## Ti2Co2IrPtZn2 (P-4m2)
r2SCAN results
field gradient Vzz (Ti): -0.80 ×10²¹ V/m²
field gradient's asymmetry (Ti): 0.90
quadrupole coupling size (Ti): 4.80 MHz
highest NQR line (Ti): 0.939 MHz
field gradient Vzz (Zn): 0.69 ×10²¹ V/m²
field gradient's asymmetry (Zn): 0.89